Calculated properties

HfSnSSe$_{3}$, atomically thin sheet | LDA (remark: doubtful) | electron work function 6.2 eV
SnSeTe, atomically thin sheet | r²SCAN+rVV10 | electron work function 5.6 eV